DFT results

reaction Ti(CH3CH(CH3)O)2(NH)* → Ti(CH3CH(CH3)O)2* + NH* on N/Ti-terminated TiN(100)
functional: rev-vdW-DF2
d(Ti–N) at the transition state for the bond being cleaved: 3.03 angstrom
abs(ν_imag) at the TS, rigid slab: 123 cm-1
transition-state net Bader charge of the adsorbate: -0.88 e
E_ZPE(TS) − E_ZPE(IS): -0.01 eV

reaction Ti(N(CH3)2)(Cp)* → Ti(Cp)* + N(CH3)2* on Si/Ti-terminated C54-TiSi2(131) (axes a < b < c)
functional: rev-vdW-DF2
d(Ti–N) at the transition state for the bond being cleaved: 3.26 angstrom
abs(ν_imag) at the TS, rigid slab: 54 cm-1
transition-state net Bader charge of the adsorbate: 0.27 e
E_ZPE(TS) − E_ZPE(IS): -0.03 eV